CsKAuBi (No. 40); GW (G0W0@r2SCAN); calculated smallest direct gap: 1.696 eV
K₂InBr₅ (No. 5); HSE06; volume: 42 Å³/atom
ordered Hf₀.₅Zr₀.₅STe (No. 8); r2SCAN (remark: doubtful: it includes the strain energy of another functional's geometry); formation energy: -1.4 eV/atom
BaMgS₂ (No. 62); PET-OMAD-S (machine-learned potential); bulk modulus: 43 GPa
NaLaTe₂ (No. 164); r2SCAN; lattice constant a: 4.571 Å; lattice constant c: 7.821 Å; density: 4.895 g/cm³; mean distance to the nearest neighbour: 3.264 Å
Hf₆Mn₃NiIr₂ (No. 71); LDA (remark: doubtful: it includes the strain energy of another functional's geometry); energy of mixing from Hf2MnIr and Hf2MnNi in the Fm-3m structure: 14.20 meV/atom
ordered Ga₀.₇₅Al₀.₂₅P₀.₂₅As₀.₇₅ (No. 25), +1.5% strain applied along the [010] axis; r2SCAN; static dielectric constant: 12
HfRuTiSi₂ (No. 119), at the lattice parameters of HfRuNiSi₂; PBEsol; mean distance to the nearest neighbour: 2.376 Å; mean distance from the Ti site to its 4 nearest neighbours: 2.347 Å
TiPtAg (No. 129); vdW-DF2; formation energy: -0.5 eV/atom
ScCdAlO4 (R3m); PET-OMAD-S (machine-learned potential); bulk modulus: 165 GPa
ordered BaGaAlSe₃.₅S₀.₅ (No. 8); rev-vdW-DF2; volume: 29 Å³/atom
ordered TlCd₀.₅Zn₀.₅F₃ (No. 123), (001)-plane biaxial strain: +1.2%; optB88-vdW; energy relative to the unstrained cell: 2.132 meV/atom; mean in-plane stress, positive in tension: 1.734 GPa